First-principles data

formula & case & theory & remark & result \\
\hline
the reaction Ni(dmap)* + H* → Ni* + Hdmap* on Al-terminated NiAl(100) & Hdmap: 1-dimethylamino-2-propanol, dmap: 1-dimethylamino-2-propoxide & RPBE//rev-vdW-DF2 & this method puts whole depositions too far uphill & reaction energy with each species adsorbed separately 1.62 eV \\
reaction Cu(Cp)* → Cu(cyclo[CCHCHCHCH])* + H* on Cu(111) & - & optB88-vdW//rev-vdW-DF2 & this method puts whole depositions too far uphill; an adsorbate's ring lies on the surface, and has nearly left its metal & reaction energy with each species adsorbed separately 0.82 eV \\
reaction Pt(cod)* → Pt* + cod* on Pt(111) & cod: 1,5-cyclooctadiene & r2SCAN+rVV10//rev-vdW-DF2 & this method puts whole depositions too far uphill & reaction energy with each species adsorbed separately 0.93 eV \\
reaction Ru(chd)(CO)* → Ru(chd)* + CO* on Ru/Si-terminated CsCl-type RuSi(110) precovered with 14.4 Si per nm² & 0.97 nm² cell, chd: 1,3-cyclohexadiene & RPBE//rev-vdW-DF2 & this method puts whole depositions too far uphill; the surface itself rearranges; an adsorbed state may be short-lived & reaction energy with each species adsorbed separately 0.53 eV \\
ZnF$_2$(110) surface with one added formula unit of ZnF$_2$ & ligand transfer F* + HCl → Cl* + HF, which hands Cl to the added Zn atom (originally bonded to 5 F), in-plane supercell area: 1.65 nm2 & RPBE//r2SCAN+rVV10 & not checked against measurements; the product has a lower form & reaction energy from the separated reactants to the separated products -0.59 eV; desorption energy of the gaseous reaction product 0.16 eV \\
the reaction SiI2OCH(CH3)2* → SiIOCH(CH3)2* + I* on Si/Ti-terminated C54-TiSi2(131) (axes a < b < c) & - & rev-vdW-DF2 & not checked against measurements & reaction energy with each species adsorbed separately -1.10 eV \\
reaction Al(C$_2$H$_5$)$_3$* + ZrCl$_4$* → Al(C$_2$H$_5$)$_3$Cl* + ZrCl$_3$* on Al-terminated D023-ZrAl$_3$(110) & - & optB88-vdW//rev-vdW-DF2 & this method puts whole depositions too far uphill & reaction energy with each species adsorbed separately 0.80 eV \\
elementary step Rh(CH$_3$)(PF$_3$)$_2$* + * → Rh(PF$_3$)$_2$* + CH$_3$* on Rh(100) & - & optB88-vdW//rev-vdW-DF2 & this method puts whole depositions too far uphill; a bond is so stretched that an adsorbate may be little more than its pieces; a ligand is bound by another atom than usual & reaction energy with each species adsorbed separately -0.03 eV \\
cyclo[CH(SiI$_2$)CHCHCHCH]* -> cyclo[CH(SiI)CHCHCHCH]* + I* on Si-terminated Mo$_5$Si$_3$(110) & - & RPBE//rev-vdW-DF2 & not checked against measurements; a bond is so stretched that an adsorbate may be little more than its pieces & reaction energy with each species adsorbed separately -0.40 eV \\
GaF3(01-12) at its fivefold site & ligand transfer F* + NbCl5 → Cl* + NbFCl4, which hands Cl to a top Ga atom (originally bonded to 5 F), 2.01 nm² cell & rev-vdW-DF2//r2SCAN+rVV10 & not checked against measurements; the ligand ends on another atom & reaction energy from the most strongly bound state found to the separated products 1.49 eV \\
glassy Na$_2$Si$_2$O$_5$ & reaction Na-O + HF → Na-F + H-O of one molecule with one Na-O bond, one 2.2 Å Na–O bond picked for a low transition state and a low product, attacked Na bonded to 3 O, leaving O bonded to 1 Si and 2 Na at 87° and 145° to the bond & rev-vdW-DF2 on r2SCAN+rVV10 geometries & the same calculation in r2SCAN+rVV10 missed its lab check on reaction energies; a learned potential made the glass; other bonds change too; the search is unsure in glasses with a metal; the molecule falls apart with no barrier & reaction energy relative to the gas-phase molecule and the pristine glass (negative = exothermic) -1.89 eV \\
the reaction CpH* → (Cp)* + H* on Ir(100) & - & optB88-vdW//rev-vdW-DF2 & not checked against measurements & reaction energy with each species adsorbed separately -0.65 eV \\